Calculated properties

compound & symmetry & case & functional & remark & result \\
\hline
trigonal SnSi$_2$ & P3m1 & (0001) biaxial strain, ε$_∥$ = -3.6%, ε$_⊥$ = 0 & PBE & - & density of states within about 0.4 eV of the Fermi level 0.206 states/eV per atom; mean in-plane stress, positive in tension -6.295 GPa \\
orthorhombic NbMoV$_2$Se$_8$ & Pmmm & - & WC & - & density of states within about 0.4 eV of the Fermi level 0.811 states/eV per atom; spin polarisation near the Fermi level 14.83 % \\
rhombohedral Al$_4$HfZrC$_5$ & R3m & (0001) biaxial strain, ε$_∥$ = +3%, ε$_⊥$ = 0 & r2SCAN & - & density of states within about 0.4 eV of the Fermi level 0.141 states/eV per atom; energy relative to the unstrained cell 32.40 meV/atom; mean in-plane stress, positive in tension 13.71 GPa \\
tetragonal LiLaBi$_2$O$_7$ & I$\bar{4}$m2 & - & revPBE & doubtful & density of states within about 0.4 eV of the Fermi level 0.117 states/eV per atom \\
rhombohedral Ti$_8$C$_5$ & R$\bar{3}$m & (0001)-plane biaxial strain: -2.25% & PBE & - & density of states within about 0.4 eV of the Fermi level 0.509 states/eV per atom; energy relative to the unstrained cell 17.06 meV/atom; mean in-plane stress, positive in tension -9.997 GPa \\
HfWN2 & P-6 & - & PBE & - & density of states within about 0.4 eV of the Fermi level 0.162 states/eV per atom \\
rhombohedral Zr$_2$Ni$_8$AgGa & R3m & (0001)-plane biaxial strain: -2% & PBE & - & density of states within about 0.4 eV of the Fermi level 0.753 states/eV per atom; energy relative to the unstrained cell 10.79 meV/atom; mean in-plane stress, positive in tension -6.622 GPa \\
monoclinic NiAuIn$_2$ & C2/m & - & LDA & - & density of states within about 0.4 eV of the Fermi level 0.411 states/eV per atom \\
orthorhombic In$_3$Na$_5$O$_4$ & Pmm2 & - & PBE & doubtful & density of states within about 0.4 eV of the Fermi level 0.128 states/eV per atom \\
trigonal WSn$_3$S$_7$Se & P3m1 & - & LDA & - & density of states within about 0.4 eV of the Fermi level 0.215 states/eV per atom \\
monoclinic CoPtNi$_2$Si$_4$ & Pm & - & PBE & - & density of states within about 0.4 eV of the Fermi level 0.295 states/eV per atom \\
HfNb2TiO8 & Pm & - & LDA & - & density of states within about 0.4 eV of the Fermi level 0.443 states/eV per atom \\
trigonal Pt$_4$S$_3$Se$_5$ & P3m1 & [0001], [1$\bar{1}$00] shear strain component = +1.5% & optB88-vdW & - & density of states within about 0.4 eV of the Fermi level 0.180 states/eV per atom; energy relative to the unstrained cell 0.335 meV/atom; shear stress 0.338 GPa \\
PtBi2 & P31m & - & LAK & - & density of states within about 0.4 eV of the Fermi level 0.377 states/eV per atom \\
orthorhombic CoNi$_3$Si$_8$ & Pmmm & [001] axis strained uniaxially by +3.6% & r2SCAN & doubtful: the k-mesh, or the interpolation on it, may be too coarse & density of states within about 0.4 eV of the Fermi level 0.172 states/eV per atom \\
hexagonal KCoNiIn$_9$ & P$\bar{6}$m2 & - & TPSS & doubtful: the k-mesh, or the interpolation on it, may be too coarse & density of states within about 0.4 eV of the Fermi level 0.320 states/eV per atom \\